{"formula": "Si(100)-p(2×2) (clean, buckled dimers)", "case": "C atom (bonded to H and 2 C, and to Si of the surface; one of 4 alike) of intact adsorbed benzene, areal coverage of 0.85 per square nanometer", "xc": "HSE06 ΔSCF on r2SCAN+rVV10 geometries", "core-level C 1s binding energy (from the vacuum level of the adsorbate-free surface, calibrated to one measured line) [eV]": 289.31}